DFT results

compound	case	theory	remark	average M–O_2c bond length on the positive polar face [Å]	mean net Bader charge of O coordinated to 2 metal atoms at the positive polar face [e]	average M–O_3c bond length on the positive polar face [Å]	mean net Bader charge of O coordinated to 3 metal atoms at the positive polar face [e]	avg. OH–cation bond length (OH bound to 1 cation, positive polar face) [Å]	⟨q_Bader⟩ for OH coordinated by 1 cation on the positive polar face [e]
freestanding Hf₀.₅Zr₀.₅O₂ membrane with (011) faces and 8 cation layers, derived from the polar oIII polymorph (Pca2_1)	polar axis c, Hf and Zr in alternate planes, in-plane lattice relaxed, with areas as cut, with 1 × (OH⁻ added on the positive face and H⁺ added on the negative face) per 37 Å² cell	r2SCAN+rVV10	not checked against measurements	1.99	-1.26	2.09	-1.29	1.93	-0.64